NbWMo, film with its surfaces parallel to the (110) planes, about 8 Å thick ({10-10} on the underlying hexagonal axes), with Co for the outermost W by DFT-PBEsol → mean distance to the nearest neighbour 2.506 Å, height between the outermost atoms 6.251 Å, distance from a replaced site to the nearest atom of the rest of the film 2.331 Å
(10-10) Y3RhAl3Sn2 surface (No. 189), 6.2 Å film by DFT-r2SCAN → mean distance to the nearest neighbour 2.781 Å, distance between the film's outermost nuclei 4.811 Å, shortest distance between two atoms 2.630 Å
(110) Rb2NbF2Br4 surface (No. 12), 11.9 Å film by DFT-r2SCAN → mean distance to the nearest neighbour 2.472 Å, distance between the film's outermost nuclei 9.689 Å, shortest distance between two atoms 1.919 Å
(110) V3PtN surface (No. 12), 10.6 Å film by DFT-r2SCAN → mean distance to the nearest neighbour 2.083 Å, distance between the film's outermost nuclei 9.646 Å, shortest distance between two atoms 1.903 Å